When Ag2CaSn (Pmmn) is calculated with PBEsol, the electronic density of states near the Fermi level (within about 0.2 eV) is 0.245 states/eV per atom.
When the (100) surface of UBN (Cmcm) (7.1 Å film) is calculated with r2SCAN, the electronic density of states near the Fermi level (within about 0.2 eV) is 1.312 states/eV per atom.
We ran PBEsol+SOC on the BFeY(100) surface (P4/nmm) (film thickness 7.0 Å) and found that its electronic density of states near the Fermi level (within about 0.2 eV) is 0.951 states/eV per atom, its largest atomic spin magnetic moment is 0.462 Bohr magnetons and its magnitude of the largest atomic orbital magnetic moment is 0.031 Bohr magnetons.
We ran PBEsol on a film, in (100) orientation, of CaGa2Ni2 (thickness t ≈ 8 Å) and found that its electronic density of states near the Fermi level (within about 0.2 eV) is 0.569 states/eV per atom.
We ran PBEsol on the GeLa2Ni3(11-20) surface (P-6m2) (film thickness 8.2 Å) and found that its electronic density of states near the Fermi level (within about 0.2 eV) is 0.973 states/eV per atom.
When InNTi2 (R3m) is calculated with r²SCAN+SOC, the electronic density of states near the Fermi level (within about 0.2 eV) is 0.533 states/eV per atom and the mean magnitude of the group velocity on the Fermi surface is 2.999 10⁵ m/s.
When the (010) surface of Ca3Pd2Sn3 (C2/m) (4.6 Å film) is calculated with r2SCAN (remark: doubtful), the electronic density of states near the Fermi level (within about 0.2 eV) is 0.381 states/eV per atom.
When a film, in (110) orientation, of Al2CoIr (thickness ~10 Å, Si replacing the outermost Al atoms) is calculated with HSE06, the electronic density of states near the Fermi level (within about 0.2 eV) is 0.195 states/eV per atom.
We ran PBEsol on the NbSnY(100) surface (P4/nmm) (film thickness 4.2 Å) (remark: doubtful) and found that its electronic density of states near the Fermi level (within about 0.2 eV) is 1.481 states/eV per atom.
When the N3Nb2Ti(11-20) surface (P-6m2) (film thickness 8.7 Å) is calculated with HSE06, the electronic density of states near the Fermi level (within about 0.2 eV) is 0.367 states/eV per atom.
We ran r²SCAN+SOC on a free-standing 2D crystal of SeTe3Zr2 (P-3m1) (2 layers thick) and found that its electronic density of states near the Fermi level (within about 0.2 eV) is 0.146 states/eV per atom.
We ran r²SCAN+D3(BJ) on zirconium monochloride (P-3m1) and found that its electronic density of states near the Fermi level (within about 0.2 eV) is 0.541 states/eV per atom and its mean magnitude of the group velocity on the Fermi surface is 2.471 10⁵ m/s.
When the (010) surface of Sc3AsSe2 (C2/m) (17.2 Å film) is calculated with r2SCAN, the electronic density of states near the Fermi level (within about 0.2 eV) is 0.546 states/eV per atom.
We ran HSE06 on the C3Si2W(010) surface (Imm2) (film thickness 9.6 Å) and found that its electronic density of states near the Fermi level (within about 0.2 eV) is 0.173 states/eV per atom.
We ran PBEsol on the (010) surface of ScRhGe (Pnma) (8.2 Å film) and found that its electronic density of states near the Fermi level (within about 0.2 eV) is 0.670 states/eV per atom.
When Cu3Pd (I4/mmm) is calculated with r²SCAN+SOC, the electronic density of states near the Fermi level (within about 0.2 eV) is 0.317 states/eV per atom and the mean magnitude of the group velocity on the Fermi surface is 8.259 10⁵ m/s.